Calculated properties

C10H12N2O8S2 (P-1, no. 2); DFT-LDA (remark: doubtful: it includes the strain energy of another functional's geometry); formation energy per atom: -0.55 eV atom⁻¹
CdSnSSe (P63mc); rev-vdW-DF2; volume: 29.8 Å³ per atom
Mn7Pd9 (I4/mmm, no. 139), under 6 GPa; DFT (PBEsol) (remark: not the ground state); volume: 13.9 Å³ per atom
W7Ni (Im-3m); PET-OMat-S (machine-learned potential) (remark: without LO-TO splitting); highest Γ-point phonon frequency: 218 cm-1